DFT results

* isolated neutral Mo–Hg diatomic system, lowest electronic state found, interaction energy divided by the bare nuclear Coulomb repulsion: scalar-relativistic r2SCAN (remark: not checked against measurements) Coulomb screening function at an internuclear distance of 0.4 Å 0.0636, Coulomb screening function at an internuclear distance of 0.45 Å 0.0499, Coulomb screening function at an internuclear distance of 0.5 Å 0.0395, Coulomb screening function at an internuclear distance of 0.6 Å 0.0260, Coulomb screening function at an internuclear distance of 0.7 Å 0.0177, Coulomb screening function at an internuclear distance of 0.8 Å 0.0120
* gas-phase reaction Cl2 → 2 Cl: a collision-limit estimate on ωB97M-V//PBE0-D3(BJ) with Lindemann falloff (remark: not checked against measurements) log10 of an upper bound on the rate constant in s⁻¹ at 300 °C, in 100 Pa of N<sub>2</sub> -15.1
* gaseous Ru(EtCp)Me(CO)2, name: dicarbonyl(ethylcyclopentadienyl)(methyl)ruthenium: binary-encounter-Bethe (BEB) theory on Hartree-Fock orbitals with an ωB97M-V threshold (remark: not checked against measurements; Hartree-Fock's electronic state may differ from DFT's) total cross section for ionization by electron impact at 70 eV 28.0 Å², total cross section for ionization by electron impact at 100 eV 27.8 Å², total cross section for ionization by electron impact at 200 eV 22.7 Å², total cross section for ionization by electron impact at 500 eV 13.6 Å², total cross section for ionization by electron impact at 1000 eV 8.32 Å²
* dried amorphous SiO2, with strained, exposed Si and 1.4 free OH per nm², C atom (bonded to 3 H and C) of intact adsorbed Si(nPr)(OMe)3, coverage 0.69 per nm²: HSE06 ΔSCF on r2SCAN+rVV10 geometries (remark: not checked against measurements; one small patch, and a learned potential made the glass; the surface is metastable, as it has a lower form) core-level C 1s binding-energy shift (relative to C bonded to 3 H and C in gaseous Si(nPr)(OMe)3) 0.60 eV
* isolated neutral Cu–Sr diatomic system, lowest state found, head-on (180° c.m. scattering), c.m. energies: scalar-relativistic r2SCAN (remark: not checked against measurements) minimum interatomic separation R<sub>min</sub> in a collision at 1 eV 1.925 Å, minimum interatomic separation R<sub>min</sub> in a collision at 3 eV 1.777 Å, minimum interatomic separation R<sub>min</sub> in a collision at 10 eV 1.536 Å, minimum interatomic separation R<sub>min</sub> in a collision at 30 eV 1.293 Å, minimum interatomic separation R<sub>min</sub> in a collision at 100 eV 1.027 Å, minimum interatomic separation R<sub>min</sub> in a collision at 300 eV 0.807 Å
* amorphous phase of InGaZnO<sub>4</sub> (3 K/ps quench), O atom (neighbours Ga at 1.94 Å (which has 5 O), Ga at 1.99 Å (5 O), Zn at 2.06 Å (4 O), In at 2.22 Å (6 O); H at 2.24 Å; 2.24 Å from the defect) at interstitial H (charge 0; as H on metal; nearest metals In at 2.0 Å, Ga at 2.1 Å, Ga at 2.7 Å, Ga at 2.7 Å and In at 2.8 Å): HSE06 on r2SCAN geometries (remark: a learned potential made the glass; the structure isn't a minimum in HSE06; this form is never the stable one in HSE06) contact hyperfine parameter for O-17 -15.1 MHz, principal ¹⁷O HFCC (smallest in magnitude) -1.1 MHz, intermediate-magnitude ¹⁷O A-tensor principal component -1.3 MHz, oxygen-17 principal hyperfine parameter A of largest magnitude -42.9 MHz
* MeNHNH2 adsorbed on bare Cu(111), molecular adsorbate, areal density 1.14 nm⁻²: rev-vdW-DF2 shortest bond from adsorbate N to surface Cu 2.17 Å
* Ce-doped rutile TiO<sub>2</sub> (3 Ce replacing Ti in 8 formula units), stress-free C2 structure, single quasirandom configuration, undistorted rutile axes chosen so that a ≤ b: PBEsol (remark: not checked against measurements) unit-cell dimension a 4.882 Å, lattice parameter b 4.882 Å, c 3.177 Å, volume per f.u. 37.78 Å^3, maximum deviation from 90° of the angles between lattice vectors 3.8 deg
* hydroxylated α-Al2O3(0001), with 15.3 bridging OH per nm², O atom (in C2H6AlO3; bonded to O and Al; accepting an H bond from O) of the adsorbed product of the step O-AlMe2* + O3 → O-AlMe(OOOMe)* (earlier: AlMe3 monomer binds at O-H and loses Me as CH4), coverage 0.73 per nm²: PBEsol ΔSCF on r2SCAN+rVV10 geometries (remark: its lab check passed, but had no case like this; the product may have lower forms) O 1s binding energy (referenced to the vacuum level of the adsorbate-free surface, calibrated to one measured line) 535.99 eV, O 1s BE shift from the substrate signal 1.65 eV
* uncovered (110) face of tungsten, N atom (bonded to H and 2 C, and to W of the surface) of intact adsorbed pyrrole, 0.88 nm⁻² coverage: RPBE ΔSCF on r2SCAN+rVV10 geometries (remark: not checked against measurements) core-level N 1s binding-energy shift (relative to N bonded to H and 2 C in gaseous pyrrole, after adding the adsorbate-free surface's work function) -1.52 eV
* amorphous Si<sub>3</sub>N<sub>4</sub> surface with 4.3 NH<sub>2</sub> nm⁻² and 4.3 NH nm⁻², reaction Ru(tmm)(CO)3 → Ru(tmm)(CO)2* + CO (Ru(tmm)(CO)3 = tricarbonyl(trimethylenemethane)ruthenium) at a full inhibitor layer of CF3COOH (bound by CF3COOH + NH2* → C2O2F3* + NH3; 3.4 per nm²), less one molecule per cell,, A = 1.16 nm² per cell: r2SCAN+rVV10 (remark: an unconfirmed saddle; one patch of a glass that a learned potential made; the slab has a lower form) q<sub>B</sub>(reacting N, TS) from Bader charge analysis -1.60 e, q<sub>B</sub>(reacting Ru, TS) from Bader charge analysis 0.84 e, q<sub>B</sub>(reacting C, TS) from Bader charge analysis 1.11 e
* neutral aqueous hydrolysis of Ga(OH)<sub>2</sub>(H<sub>2</sub>O)–AsH<sub>2</sub> (a cluster mimicking GaAs) at the Ga–As bond, +4 explicit H2O, pure H2O, hydrolysis: ωB97M-V/C-PCM//B3LYP-D4 (remark: this method missed its lab check; includes the metal's uptake of water; the metal may hold too few waters) complexation free energy at 25 °C (reactant complex minus separated reactants) -15.1 kJ/mol, TS1 Gibbs energy minus the sum of the isolated reactant Gibbs energies (H transfer, T = 25 °C) 80.6 kJ/mol, free energy ΔG of the uncleaved intermediate (no group other than water added to the metal) measured from the separate reactants at 25 °C 56.8 kJ/mol, Gibbs free energy change from the separated reactants to the product complex at 25 °C 8.3 kJ/mol
* loss of H⁺ from [Ir(OH)<sub>4</sub>(H<sub>2</sub>O)<sub>2</sub>]⁻ to give [Ir(OH)<sub>5</sub>(H<sub>2</sub>O)]²⁻ in aqueous solution: ωB97M-V/C-PCM//B3LYP-D4 with no outer waters and a literature proton hydration energy (remark: the same calculation in ωB97M-V/SMD missed its lab check) acid dissociation constant (pKa) at 25 °C 17.8
* fluorinated (111)-oriented bixbyite Y<sub>2</sub>O<sub>3</sub> surface with 3.1 μ-F per nm², surface O atom (bonded to 3 Y; 0.5 Å below the surface's top heavy atom; one of 9 alike): HSE06 ΔSCF on r2SCAN+rVV10 geometries (remark: its lab check passed, but had no case like this) O 1s binding energy (referenced to the vacuum level, calibrated to one measured line) 533.45 eV, O 1s BE shift from the substrate signal -0.47 eV
* LiSr<sub>2</sub>Ge<sub>3</sub> (#70), relaxed using the r2SCAN functional, a the shortest axis and c the longest: r2SCAN + SOC (remark: its Fermi surface is small, so slight doping could change this greatly) ρ₀λ product along a (constant mean free path approximation) 212 ×10⁻¹⁶ Ω m², ρ₀λ product along b (constant mean free path approximation) 113 ×10⁻¹⁶ Ω m², resistivity–mean free path product for transport along c, constant-λ approximation 257 ×10⁻¹⁶ Ω m², resistivity-mean free path product ρλ in the constant-λ approximation (from the orientationally averaged conductivity) 172 ×10⁻¹⁶ Ω m²
* HZO (#7), Al on the Hf site, polar orthorhombic phase, Hf and Zr in alternate (001) planes, charge +1, spin 1, about C1 symmetry, nucleus: O with 1 Al at 1.94 Å, 1 Zr at 2.41 Å and 1 Hf at 2.57 Å, with the most spin: DD-PBE0 on HSE06 geometries (remark: a lower, rearranged state exists) isotropic hyperfine interaction with the oxygen-17 nucleus -25.5 MHz, b(¹⁷O) in A∥ = a + 2b -63.3 MHz, oxygen-17 quadrupole coupling constant (QCC) -13.8 MHz, N↑ − N↓ in the atom's Voronoi cell 0.883 electrons
* P42/nmc-phase Hf<sub>0.5</sub>Zr<sub>0.5</sub>O<sub>2</sub> whose cation sites are 6.25% Ca and whose O sites are 3.12% vacant, the vacancies compensating the dopant, in-plane lattice fixed to the polar phase's (111) plane at -2% biaxial strain, most stable orientation of this phase, one Hf<sub>15</sub>Zr<sub>15</sub>Ca<sub>2</sub>O<sub>62</sub> special quasirandom structure: r2SCAN+rVV10 (remark: the tetragonal cell is distorted, and is tetragonal only on average) effective coordination of O atoms 3.5, average bond distance of O to its bonded neighbors 2.140 Å
* CF<sub>3</sub>COOH on Ru(0001) with one hcp-hollow O per four surface Ru atoms in a (2×2) arrangement, molecular adsorbate, areal density 0.99 nm⁻²: r2SCAN+rVV10 shortest bond from adsorbate O to surface Ru 2.15 Å, closest H···O hydrogen-bonding contact from adsorbate O-H to the acceptor O 1.50 Å, largest O-H bond length change upon adsorption 0.059 Å, largest C-O bond length change upon adsorption -0.049 Å, largest C-F bond length change upon adsorption -0.004 Å
* isolated neutral Al–Xe diatomic system, lowest-energy electronic solution found: scalar-relativistic r2SCAN relative energy E<sub>rel</sub> of the second-lowest vs. the lowest electronic configuration found at 3.5 Å 0.34 eV
* diamond cubic silicon (#227), complex of interstitial Si and substitutional As, charge state +1, C1 symmetry, close to Cs: RPBE at r2SCAN's lattice (remark: the structure may be metastable in r2SCAN; further local modes may be missing) shortest Si–Si bond length at the defect (64-site supercell, single k-point) 2.317 Å
* gas-phase dissociative electron attachment e⁻ + GeEt2Cl2 → GeEtCl2⁻ + C2H5: ωB97M-V//ωB97X-D3(BJ) (remark: not checked against measurements) 0 K thermochemical limit for the reaction 0.33 eV
* Ni5Al3 (Cmmm), Al vacancy, with the a axis shorter than b: RPBE (remark: the same calculation in r2SCAN missed its lab check on diffusion in compounds) E<sub>m</sub> along b 1.94 eV, activation energy for diffusion along b (formation + migration), stoichiometric crystal at 300 °C 3.27 eV, migration barrier along c 1.23 eV, activation energy for diffusion along c (formation + migration), stoichiometric crystal at 300 °C 2.56 eV
* Nb(110) whose terrace holds 3.3 Br atoms per nm², etch step *NbBr + *Br → NbBr2(g) (the Nb is an adatom, and takes Br from the terrace), surface area of 1.23 nm² per cell: r2SCAN+rVV10 (remark: the open-shell product is less sure) ZPE correction to the reaction energy with products fully separated -0.04 eV
* BSG (Si<sub>30</sub>B<sub>8</sub>O<sub>72</sub>, B:Si = 4:15), reaction Si-O + HF → Si-F + H-O of one molecule with one Si-O bond, at one 1.63 Å bond picked for a low product, with the attacked Si bonded to 4 O, and the leaving O to 1 B and 1 Si at an angle of 137° to the bond, at the transition state: r2SCAN+rVV10 (remark: the glass is a bond-switching model) Bader charge on Si at the site of attack 3.27 e, q<sub>Bader</sub>(leaving O) -1.56 e, Bader charge on the F atom of the molecule -0.79 e, Bader charge on the transferred H atom 0.70 e
* CH<sub>3</sub>CHCH<sub>2</sub>/Mo(321) adsorption system: rev-vdW-DF2 ΔZPE_ads -0.04 eV, q<sub>Bader</sub>(ads) -0.64 e, Δφ on adsorption at 1.11 nm² per adsorbate -0.44 eV, highest harmonic wavenumber of the adsorbate 3029 cm^-1
* shorted Ga<sub>0.67</sub>Sc<sub>0.33</sub>N thin-film capacitor (wurtzite structure, (0001) orientation) with MoN(0001) electrodes terminated by nitrogen, film thickness: 8 cation planes, alloy order: zigzag minority-cation chains, electrodes: NiAs-type MoN strained to the film, interfaces: abrupt, single domain: r2SCAN+rVV10 (remark: not checked against measurements) lower principal value of the electrode's lattice-mismatch strain when fitted to the film (positive if stretched) 0.3 %, principal strain ε<sub>max</sub> of the electrode constrained to the film lattice (negative if compressive) 0.4 %
* an adlayer of CH3C on Ru/Si-terminated CsCl-type RuSi(110), 0.97 nm² cell: rev-vdW-DF2 (remark: not checked against measurements; a forced packing, past saturation) mean energy of formation per adsorbate from CH<sub>4</sub>(g) and H<sub>2</sub>(g) at 11.3 per nm² 2.72 eV, mean energy of formation per adsorbate from CH<sub>4</sub>(g) and H<sub>2</sub>(g) at 12.3 per nm² 3.01 eV
* Ge(100)-(2×1) with H-Ge-Ge-H surface dimers, reaction Ge-H* + InMe3 → Ge-InMe2* + CH4 (ligand exchange on a hydrogen-ended surface), A = 1.28 nm² per surface cell: r2SCAN+rVV10 bond distance of the new In-Ge bond in the product state 2.64 Å
* pseudomorphic W on clean TiC(100), 3 monolayers: r2SCAN+rVV10 E<sub>vac</sub> − E<sub>F</sub> 4.44 eV, shortest adlayer–C(substrate) interatomic distance, first adlayer 2.06 Å, mean Bader charge per first-layer atom 0.26 e, magnitude of the Hirshfeld spin population N↑ − N↓ per atom in the top layer 0.00 Bohr magnetons, d-band center (ε<sub>d</sub>) of the topmost layer relative to E<sub>F</sub> 0.02 eV
* CH<sub>3</sub>C/Rh(211) adsorption system: rev-vdW-DF2 (remark: this method missed its lab check) energy of formation from CH<sub>4</sub>(g) and H<sub>2</sub>(g) 0.93 eV
* Ta4N5 (I4/m), interstitial Co: RPBE on r2SCAN geometries (remark: not checked against measurements) Co defect formation energy (reference: elemental bulk Co) 2.33 eV
* the reaction Mo(NH)(OH)* + H* → Mo(NH)* + H2O* on Mo/N-terminated β-Mo2N(001): RPBE//rev-vdW-DF2 (remark: this method puts whole depositions too far uphill; the program warned about an electronic state) ΔE<sub>r</sub> (each adsorbed species calculated separately) 1.87 eV